Simulation summary

[r2SCAN] tetragonal Ga₂SiSe (space group No. 122): V/N = 23.1 Å³ per atom
[r2SCAN] cubic La₁₂Ni₆Te (space group No. 204): calculated density = 6.56 g cm⁻³, E_hull (compound itself excluded from the hull) = 25 meV/atom, cohesive energy = 4.43 eV/atom, density of states at the Fermi level = 1.25 per eV per atom
[LDA against the same mixture relaxed again] orthorhombic Al₄SiC₄ (space group No. 62), compare: mixture: LDA decomposition energy (compound minus competing-phase mixture) = 29 meV/atom
[HSE06] tetragonal Na₂MnGeS₄ (space group No. 82): formation energy per atom = -1.00 eV/atom
[HSE06] monoclinic LiTlCl₄ (space group No. 12): theoretical Eg (direct) = 3.30 eV
[r2SCAN] triclinic CsCa(N₃)₃·H₂O (space group No. 2): theoretical electronic band gap = 4.50 eV
[r2SCAN] tetragonal Sc₄GeTe₂ (space group No. 122): calculated density = 5.42 g cm⁻³, cohesive energy = 4.53 eV/atom, density of states at the Fermi level = 0.852 per eV per atom
[rev-vdW-DF2] rhombohedral Bi₂Ge₃Se₆ (space group No. 160): formation energy per atom = -0.27 eV/atom
[r2SCAN+rVV10] monoclinic SbAs₃Te₆ (space group No. 11), (102) slab: surface energy = 0.28 J/m²
[diffusion Monte Carlo on cohesion (with LDA's fixed nodes, against r2SCAN+rVV10)] monoclinic BaSe₂S (space group No. 4): ΔE_coh (DMC − DFT) = -0.22 eV/atom
[diffusion Monte Carlo on cohesion (with LDA's fixed nodes)] calcite-type scandium borate (space group No. 167): E_coh (DMC) = 6.99 eV/atom
[r2SCAN] MnNi2 (space group Cmmm), (201) surface: surface energy = 2.30 J/m²
[HSE06] CCl2F2 (space group Fdd2): theoretical Eg (direct) = 7.27 eV
[the RPA on a reaction (on r2SCAN's orbitals)] tetragonal sodium alanate, reaction: emptying_H2: RPA H₂ removal energy averaged over the entire H₂ content = 0.75 eV per molecule
[r2SCAN] orthorhombic HfCoSi (space group No. 62): magnetic moment = 0.27 Bohr magnetons per atom
[r2SCAN] MoCoAs (space group Pnma): formation energy per atom = -0.12 eV/atom
[r2SCAN] trigonal FeCo₄Al (space group No. 156): bulk modulus B0 = 187 GPa
[r2SCAN] tetragonal TiFePt₂ (space group No. 139): V/N = 14.4 Å³ per atom
[r2SCAN+D4] orthorhombic ScAsTe (space group No. 62): bulk modulus B0 = 76 GPa
[HSE06] Y3CuGeSe7 (space group P63): theoretical Eg (direct) = 2.06 eV
[r2SCAN] orthorhombic YF3 (space group Pnma), (010) surface: surface energy = 0.65 J/m²
[r2SCAN] wurtsalt ZnZrN2 (space group P3m1): shear modulus = 89 GPa, E-modulus = 231 GPa
[HSE06] Rb2GeTeO6 (space group R3): theoretical electronic band gap = 4.58 eV
[derived from r2SCAN and from the RPA on the volume (on r2SCAN's orbitals)] monoclinic CsAg₃Se₂ (space group No. 12): RPA-induced shrinkage = 3.0 %
[r2SCAN] rhombohedral Ca₄IrO₆ (space group No. 167): bulk modulus B0 = 121 GPa
[r2SCAN+rVV10] monoclinic ordered ZnSnAs₁.₅P₀.₅ (space group No. 5), (100) slab: surface energy = 0.88 J/m²
[r2SCAN+D4] monoclinic C₇H₇N₂SBr (space group No. 15): magnetic moment = 0.00 Bohr magnetons per atom
[r2SCAN, Reuss's bound at 300 K] orthorhombic La₃AlO₆ (space group No. 36): r2SCAN Reuss-averaged bulk modulus at 300 K = 117.2 GPa
[r2SCAN+U] tetragonal Mg₃₀NbVO₃₂ (space group No. 123): magnetic moment = 0.00 Bohr magnetons per atom
[r2SCAN] SiSe (space group Pnma), (100) surface: surface energy = 0.19 J/m²
[r2SCAN+DMFT at 600 K with a fixed double counting] tetragonal Nb₂CrB₂ (space group No. 127): proportion of states on the magnetic ions at the poorer edge of the DMFT band gap, defined as 0 if the gap is absent or set by a broad band = 0.00 %, DMFT lasting moment m averaged over the Cr sites = 0.13 Bohr magnetons
[r2SCAN] monoclinic RbIn₅S₈ (space group No. 12), (201) slab: surface energy = 0.20 J/m²